{"compound": "gas-phase electron-impact dissociative ionization e + GeF2Br → GeF2⁺ + Br + 2e", "method": "B2GP-PLYP-D3(BJ)//ωB97X-D3(BJ)", "remark": "not checked against measurements", "minimum energy thermochemically required for the reaction at 0 K [eV]": 12.59}
{"compound": "reaction BFBr(g) + e⁻ → BF⁺(g) + Br⁻(g) + e⁻", "method": "B2GP-PLYP-D3(BJ)//ωB97X-D3(BJ)", "remark": "not checked against measurements", "minimum energy thermochemically required for the reaction at 0 K [eV]": 9.77}
{"compound": "gas-phase dissociative electron attachment e⁻ + GaHMe2 → GaHMe⁻ + CH3", "method": "r2SCAN-D4//ωB97X-D3(BJ)", "remark": "not checked against measurements", "minimum energy thermochemically required for the reaction at 0 K [eV]": 2.04}
{"compound": "the gas-phase dissociative electron attachment e⁻ + MoO2(OH)2 → MoO2(OH)⁻ + OH", "method": "PBE0-D3(BJ)//ωB97X-D3(BJ)", "remark": "not checked against measurements", "minimum energy thermochemically required for the reaction at 0 K [eV]": 2.78}